compound, symmetry, case, functional, remark, result
GaNdBaO₄, "P2₁2₁2₁, orthorhombic", 600 K, DFT (r2SCAN), -, wavenumber below which modes carry 50% of the heat in a polycrystal with 100 nm grains 52 cm^-1; wavenumber below which modes carry 90% of the heat in a polycrystal with 100 nm grains 192 cm^-1
Sr2Zn2Sb2O, P63/mmc, holes, r²SCAN + SOC, "The undoped crystal's own electrons and holes change the coefficient by 10 μV/K or more up to 10¹⁸ per cm³ at 900 K, and the second set's often at heavier doping and lower temperature too. Those values hang on the gap, and on giving electrons and holes the same relaxation time. r2SCAN usually makes a gap too narrow. HSE06 gives these bands a gap of 0.94 eV", Seebeck coefficient S at T = 300 K and doping concentration 1e+18 cm⁻³ 305 μV/K; Seebeck coefficient S at T = 300 K and doping concentration 1e+19 cm⁻³ 134 μV/K; Seebeck coefficient S at T = 300 K and doping concentration 1e+20 cm⁻³ 47 μV/K
Al₃O₇P, "R3m, rhombohedral", p-type transport, r²SCAN + SOC, -, maximum PF/τ at 300 K 21 ×10¹⁰ W/(m K² s); maximum PF/τ at 600 K 37 ×10¹⁰ W/(m K² s); maximum PF/τ at 900 K 41 ×10¹⁰ W/(m K² s)
ReBa₂O₅, "Pnma, orthorhombic", -, DFT (r2SCAN), -, F_vib(50 K) 54 meV/atom; F_vib(100 K) 51 meV/atom; F_vib(200 K) 36 meV/atom; F_vib(298 K) 13 meV/atom; F_vib(600 K) -97 meV/atom; F_vib(1000 K) -299 meV/atom
ZnBeTe2, Pmn21, at 600 K, r²SCAN+rVV10, -, heat-carrier mean free path (median) 68 nm; median heat-carrier speed 2.1 km s⁻¹; median phonon scattering time for heat-carrying modes 33 ps
TiRu3O8, Immm, "O 1s core level, reference: IrO2, in space group 136", DFT (r2SCAN), -, binding energy EB (EF = 0) 529.27 eV; ΔBE -0.73 eV; initial-state term of the binding energy shift ΔEB -0.86 eV; final-state contribution to the core-level shift 0.13 eV
BeHg₄Se₅, "I4̄, tetragonal", -, r²SCAN+rVV10, -, mean phonon frequency ⟨ω⟩ for Hg atoms 58 cm^-1; mean phonon frequency ⟨ω⟩ for Be atoms 432 cm^-1; mean phonon frequency ⟨ω⟩ for Se atoms 150 cm^-1
MnNaKO₂, "Cccm, orthorhombic", -, r²SCAN+U and HSE06, -, ion-clamped dielectric constant 3.10; lattice contribution to the permittivity ε_latt 9.54; refractive index n 1.76; birefringence 0.057; normal-incidence reflectance below the band gap 0.076; electronic contribution to the polarizability 7.60 Å³ per formula unit